Calculated properties

Within r2SCAN+rVV10, a shorted capacitor of polar (Pca21) HfO2 (001) between W(110) electrodes (8 cation planes thick, bcc W strained to fit the film, abrupt single-domain model, polarization counted from cubic fluorite, with 1/2 O added for each outermost cation at its top interface, polarized away from the top interface) (remark: not checked against measurements) is found to have an out-of-plane polarization in the film's middle as a share of the bulk's of 104 %.